Calculated properties

Crystal & Symmetry & Case & Method & Remark & Result & observed \\
\hline
MgSn$_3$O$_4$ & Amm2 & nanosheet, 2 ML & PBE+D3(BJ) & - & theoretical smallest valence-to-conduction band gap at the same k-point 1.857 eV & - \\
TiC & - & (001) surface slab, about 11 Å thick, with niobium in place of the outermost titanium & vdW-DF2 & - & work function Φ 3.58 eV & - \\
Ru$_2$P & Fm-3m & (111)-oriented surface, 12.7 Å thin film & vdW-DF & - & work function Φ 4.39 eV & - \\
Hf2Zr3Pb & P-6m2 & Ti substituting for Zr (next to 6 Hf and 6 Zr), 8.33% Ti & PBEsol & - & lattice parameter a 3.224 Å; lattice parameter c 14.97 Å; average of the 12 shortest interatomic distances from the doping site 3.145 Å; relative variation of the volume per atom -0.945 % & - \\
Cd$_5$HgS$_2$Se$_4$ & P3m1 & neutral sulfur monovacancy (V$_{S}$) (next to 1 Cd and 3 Hg), 36 atoms per supercell, pure elements as reference & PBE & doubtful & formation enthalpy 1.08 eV & - \\
NaCl-type LaAs & - & - & TPSS & - & DOS near E$_F$ (about ±0.4 eV) 0.146 states/eV per atom & - \\
Bi$_4$SeTe$_5$ & P2/m & nanosheet, 2 ML & PBE+D3(BJ) & doubtful & cleavage energy 0.37 J m-2 & - \\
orthorhombic LaInO3 & Pnma & (100) surface, 5.9 Å film & PBEsol & - & EA 3.16 eV & - \\
Cs3KPd2Cl8 & Fmmm & - & PBEsol & - & E$_{form}$ -1.44 eV per atom & - \\
SnSi$_5$Ge$_3$C$_3$ & Pm & - & GFN1-xTB (tight binding) & - & DOS near E$_F$ (about ±0.4 eV) 0.086 states/eV per atom; Voigt–Reuss–Hill shear modulus 46.41 GPa; aggregate Young's modulus Y (VRH) 121.2 GPa; Γ-point frequency of the computational cell's topmost phonon branch 715.7 1/cm & - \\
W$_2$Mo$_2$Te$_5$Se$_3$ & - & nanosheet & PBEsol & - & mixing enthalpy ΔH$_{mix}$ with respect to WMoTe$_4$ and WMoSe$_4$ in the same 2D structure 10.77 meV/atom & - \\
Pt$_2$Si$_3$ & P6$_3$/mmc & (0001)-oriented surface, 12.1 Å thin film & LDA & - & work function Φ 4.55 eV & - \\
Mg$_4$Zn$_3$O$_7$ & C2/m & neutral zinc monovacancy (V$_{Zn}$) (site 2 of 2), simulation box of 56 atoms & r2SCAN & doubtful: the moment doesn't fit the electron count, so bands are partly filled on this k-mesh & theoretical largest spacing between adjacent energy levels near the Fermi level 3.132 eV; theoretical energy gap between occupied and unoccupied states 0.000 eV & - \\
In$_2$GaP$_3$ & I-4m2 & gallium-site cadmium (Cd$_{Ga}$), 1 in every 5, with -1% equibiaxial strain parallel to (001) in the ordered crystal's frame & PBEsol & - & lattice parameter a 4.005 Å; lattice parameter c 17.54 Å; average of the 4 shortest interatomic distances from the doping site 2.530 Å; relative variation of the volume per atom 0.559 % & - \\
hexagonal close-packed Mn & - & (0001)-oriented surface, 16.1 Å thin film & PBE & doubtful & theoretical electronic band gap 0.00 eV & bulk Mn (β, P4132): band gap 0 eV (metallic, no gap) \\
NiP$_2$ & - & (001) surface slab, around 14 Å in thickness & PBE & - & work function Φ 4.91 eV & - \\
WMoS$_4$ & P-6m2 & sulfur-site antimony (Sb$_{S}$) (next to 3 W), 1 of 16 replaced & LDA & doubtful: it includes the strain energy of another functional's geometry & substitution energy E$_{sub}$ 3.09 eV & - \\
Ga$_2$PAs & P3m1 & (11-20)-oriented surface, 3.9 Å thin film & PBE+D3(BJ) & - & EA 3.76 eV & - \\
TaSiC$_2$ & P3m1 & - & PBEsol & - & E$_{form}$ 0.10 eV per atom & - \\
Co$_2$PdNi & Pmmm & - & PBEsol & - & lattice parameter a 2.545 Å; b 3.583 Å; lattice parameter c 5.073 Å; calculated density 10.15 g cm⁻³; ⟨d$_{NN}$⟩ 2.415 Å; minimum atomic pair distance r$_{min}$ 2.319 Å & - \\
In$_6$TeS$_5$ & - & nanosheet & PBEsol & - & E$_{form}$ -0.49 eV per atom & - \\
Hf$_3$Zr$_4$C$_2$N$_5$ & I4mm & nitrogen-site oxygen (O$_{N}$) (next to 1 Hf and 5 Zr), 20% O doping & SCAN & - & DOS near E$_F$ (about ±0.4 eV) 0.283 states/eV per atom & - \\
Ga$_3$Al$_2$P$_4$As & Cm & (010)-oriented surface, 3.9 Å thin film & HSE06@PBE & - & theoretical smallest valence-to-conduction band gap at the same k-point 2.846 eV & - \\
SrCu$_2$O$_3$ & Pmmn & (100)-oriented surface, 5.9 Å thin film & PBEsol & - & DOS near E$_F$ (about ±0.2 eV) 0.636 states/eV per atom & - \\